Computed values

Au₄Ti₃C₂ (No. 166) by r2SCAN -> formation energy -0.6 eV per atom
NaCl-type manganese mononitride by r2SCAN -> mean surface energy of the equilibrium shape 0.97 J/m², elongation of the equilibrium shape 1.01, sphericity of the equilibrium shape 0.81, formation energy of a 5 nm particle -0.505 eV per atom
Sn₂Cu₄K (No. 166) by r2SCAN+rVV10 -> bulk modulus 52 GPa
Mo₃Nb₂S₈Cl₂ (No. 160) by HSE06+D3 -> formation energy -1.1 eV per atom
GaMn₃C (No. 221), elements: metals by r2SCAN -> energy of the cheapest swap of two unlike atoms 1.81 eV
Pr₇O₈Te₂ (No. 166) by r2SCAN+D4 (remark: 4f moments left out; the magnetic order is undecided) -> largest atomic moment 0.08 μB, magnetisation 0.01 T, size of the spin polarisation at Fermi level 1 %
SnSr₃S₄ (No. 217) by HSE06 -> calculated band gap 2.8 eV
PdHg₂Sb₂F₁₈ (No. 147) by r2SCAN+rVV10 -> formation energy -2.1 eV per atom
Zr₂GeSiSe₂ (No. 115) by r2SCAN -> volume 19 Å³ per atom
W₃TlTe₃ (No. 176) by r2SCAN+rVV10 -> magnetic moment 0.0 μB per atom
breithauptite (NiSb) (P63/mmc) by PBEsol -> shear modulus 58 GPa, Young's modulus 151 GPa
FeCaSb₂ (No. 129) by r2SCAN -> density 5.72 g/cm³, cohesive energy 3.46 eV/atom, states at Fermi level 0.098 per eV per atom